Computed values

intermetallic MgSc3In2 (P-3m1) / DFT-HSE06 / calculated band gap: 0.0 eV
U2TlSe6 (Immm), (100) surface, 7.8 Å film / DFT-PBEsol / net moment: 0.4 μB/atom
ordered Sn0.5Si1.5GeC (Pm), neutral tin antisite on the silicon site (site 5 of 6), relative to the pure elements, supercell of 32 atoms / DFT (LDA) (remark: doubtful: it includes the strain energy of another functional's geometry) / defect formation energy: 0.8 eV
MnCoSn4, (100) film, about 10 Å thick / DFT-HSE06 / calculated band gap: 0.0 eV
GaB2As2Sb (Imm2), (100) surface, 5.3 Å film / DFT-r2SCAN / density of states within about 0.2 eV of the Fermi level: 0.086 states/eV per atom
HfZr2S3Se3 (R3), 2D slab, 3 ML / HSE06+D3 / calculated band gap: 1.3 eV
zirconium manganese phosphide ZrMn2P2 (I4/mmm), (100)-oriented surface, film thickness 7.6 Å / DFT (LDA) (remark: doubtful) / calculated band gap: 0.0 eV
Cs4Cu2SbBi (Amm2), substitutional zinc impurity at the copper site, 12.5% Zn doping / DFT-r2SCAN / net spin moment of the cell: 1 μB / largest spin moment on one atom: 0.090 μB
ordered In0.125Ga0.875P0.625As0.375 (Pm) / DSH / calculated widest gap near the Fermi level: 1.928 eV / calculated gap between filled and empty levels: 1.928 eV
molybdenum chromium ruthenium nitride Mo2CrRuN4 (P3m1), (11-20)-oriented surface, film thickness 5.6 Å / r2SCAN+rVV10 / surface energy: 2.5 J/m2
MgSeO4 (magnesium selenate) (I-4) / DFT-PBEsol / mean electron mass: 0.70 m_e
Nb2C (niobium subcarbide) (P-3m1), (10-10)-oriented surface, film thickness 10.8 Å / DFT-r2SCAN (remark: doubtful: it includes the strain energy of another functional's geometry) / surface energy: 3.2 J/m2